Simulation summary

Crystal, Symmetry, Theory, Density of states N(E) averaged over approximately EF ± 0.2 eV [states/eV per atom]
Ag2 Sb2 Sn1, "R-3m, #166", HSE06 hybrid DFT, 0.425